First-principles data

MgFeGa (space group P4122) was studied in r2SCAN meta-GGA, where its volume per atom equals 15 Å^3/atom.